Computed values

compound & system & theory & remark & relative energy of the upright or heaped isomer with respect to the flat-lying isomer [eV] \\
\hline
a 3-atom Fe cluster on α-cristobalite SiO2(101) with 4.9 single silanols per nm² & unreacted with the surface & r²SCAN+rVV10 & this method missed its lab check; may include a change of the surface itself; rests on an intact structure that is metastable against reacting with the surface & -0.02 \\
a 5-atom Nb cluster on bare Ge(100), with buckled dimers (p(2×2)) & unreacted with the surface & r²SCAN+rVV10 & this method missed its lab check; may include a change of the surface itself; an atom lies within the surface; rests on an intact structure that is metastable against reacting with the surface; the flat form isn't level & -1.63 \\
6-atom niobium cluster supported on monolayer HfS$_2$ in the 1T phase & no chemical reaction with the support & HSE06+D3(BJ)//r²SCAN+rVV10 & the same calculation in r2SCAN+rVV10 missed its lab check; rests on an intact structure that is metastable against reacting with the surface & -0.78 \\
Nb_4/Si(100)-p(2×2), clean, asymmetric dimers & no chemical reaction with the support & HSE06+D3(BJ)//r²SCAN+rVV10 & the same calculation in r2SCAN+rVV10 missed its lab check; an atom lies within the surface; may include a change of the surface itself; the flat form isn't level & 1.95 \\
a 6-atom Ta cluster on bare rutile TiO2(110) & unreacted with the surface & r²SCAN+rVV10 & this method missed its lab check; rests on an intact structure that is metastable against reacting with the surface; depends on the slab's thickness & -1.98 \\